## a-InGaZnO4 model prepared by cooling at 3 K/ps, O atom (of a hydroxyl; neighbours Zn at 1.94 Å (which has 5 O), In at 2.41 Å (5 O); H at 0.971 Å; 0.97 Å from the defect) at interstitial H (charge -1; as a hydroxyl; nearest metals Zn at 2.3 Å, Ga at 2.3 Å, In at 2.5 Å, Ga at 2.8 Å and In at 2.8 Å)
HSE06 ΔSCF on r²SCAN geometries results
remark: a learned potential made the glass; it may ionize in a larger cell; metals trap two of the electrons, and in HSE06 such forms are almost never as stable as charge +1; without the cell's charged background, about 0.2 eV higher per unit of positive charge
oxygen 1s core-level binding energy minus its mean value in the film without defects: 0.30 eV

## dried amorphous SiO2, with strained, exposed Si and 1.4 free OH per nm², O atom (bonded to S, and to Si of the surface) of intact adsorbed MeSO3H, coverage 0.69 per nm²
r²SCAN ΔSCF on r²SCAN+rVV10 geometries results
remark: not checked against measurements; one small patch, and a learned potential made the glass; the surface is metastable, as it has a lower form; at best metastable, as a reacted form is lower
O 1s BE shift (ref. S-bonded O in MeSO3H gas): 1.33 eV
initial-state part of the O 1s shift (relative to O bonded to S in gaseous MeSO3H): 2.36 eV
final-state (screening) part of the O 1s shift (relative to O bonded to S in gaseous MeSO3H): -1.03 eV

## amorphous In-Ga-Zn oxide (In:Ga:Zn = 2:1:1), O atom (neighbours Ga at 1.82 Å (which has 4 O), In at 2.13 Å (6 O), In at 2.31 Å (5 O); 2.36 Å from the defect) at an O vacancy (charge 0; the missing O was bonded to 2 Ga and 1 Zn; nearest metals Ga at 1.4 Å, Ga at 1.5 Å, Zn at 2.1 Å, Ga at 2.8 Å and Ga at 3.7 Å)
r²SCAN ΔSCF results
remark: not checked against measurements; a learned potential made the glass
oxygen 1s core-level binding energy minus its mean value in the film without defects: 0.10 eV

## amorphous In-Zn-O with In:Zn = 5:1, O atom (neighbours Zn at 2.08 Å (which has 4 O), In at 2.09 Å (5 O), In at 2.17 Å (5 O), In at 2.37 Å (6 O)), no defects, quench #1
r²SCAN ΔSCF results
remark: not checked against measurements; a learned potential made the glass
oxygen 1s core-level binding energy minus its mean value in the film without defects: 0.49 eV